First-principles data

According to DD-r²SCAN, Mg_Si-V_Si in 4H-SiC (space group P63mc, hexagonal) (on two quasi-cubic Si lattice sites, total spin moment 0 μB in the 0 charge state and 1 μB in the -1 charge state, a metastable rather than ground state in the -1 charge state) (remark: the same atoms are lower as another defect; the spin is unsure; may be a broken-symmetry spin state; such values missed their lab check) has a vertical optical emission energy, conduction band to defect, charge 0 before capture of 1.27 eV, a vertical optical transition energy for electron ionization at q = -1 of 2.10 eV, an E_em for hole capture at q = -1 (vertical, if radiative) of 1.40 eV and an E_opt (vertical), hole photoionization to the valence band from charge 0 of 2.23 eV. At the DD-r²SCAN level, O_i in o-HfO2 (space group Pca21, orthorhombic) (total magnetization (μB): 0 for q = +2, 1 for q = +1, metastable minimum for q = +1) (remark: a lower electronic state was found; one charge is never the lowest (negative U); such values missed their lab check) shows a vertical optical emission energy, conduction band to defect, charge +2 before capture of 0.94 eV and an E_opt (vertical), hole photoionization to the valence band from charge +2 of 5.94 eV. At the HISS level, N_O in cubic Y2O3 (space group Ia-3, cubic) (spin-polarized, total moment 1 μB at charge state 0 and 0 μB at charge state -1) (remark: such values missed their lab check) shows a vertical optical emission energy, conduction band to defect, charge 0 before capture of 2.07 eV and a vertical optical transition energy for electron ionization at q = -1 of 4.37 eV. According to r²SCAN, Ga_Al-V_O in corundum (Al2O3) (total magnetization (μB): 0 for q = +2, 1 for q = +1, metastable minimum for q = +1) (remark: one charge is never the lowest (negative U); such energies were too low in their lab check) has a vertical optical emission energy, conduction band to defect, charge +2 before capture of 3.04 eV, a vertical optical transition energy for electron ionization at q = +1 of 6.00 eV, an E_em for hole capture at q = +1 (vertical, if radiative) of 1.15 eV and an E_opt (vertical), hole photoionization to the valence band from charge +2 of 4.11 eV. According to DD-r²SCAN, Bi_La in A-type La2O3 (spin-polarized, total moment 1 μB at charge state +1 and 0 μB at charge state 0) (remark: one charge is never the lowest (negative U); the host also self-traps holes; such values missed their lab check) has an E_em for hole capture at q = 0 (vertical, if radiative) of 0.46 eV and an E_opt (vertical), hole photoionization to the valence band from charge +1 of 2.29 eV. According to HSE, Zr_Si-O_i in α-quartz SiO2 (space group P3221, trigonal) (spin-polarized, total moment 1 μB at charge state +1 and 0 μB at charge state 0) (remark: it has rearranged away from the named sites; such energies were too low in their lab check) has a vertical optical emission energy, conduction band to defect, charge +1 before capture of 3.26 eV and an E_opt (vertical), hole photoionization to the valence band from charge +1 of 4.56 eV. At the HISS level, Ca on Ga's site next to P on N's site in wurtzite GaN (space group P63mc) (net spin 0 μB at charge +1 and 1 μB at charge 0, in a metastable form at charge 0) (remark: a lower electronic state was found; such values missed their lab check) shows a vertical optical emission energy, conduction band to defect, charge +1 before capture of 0.07 eV and an E_opt (vertical), hole photoionization to the valence band from charge +1 of 3.99 eV.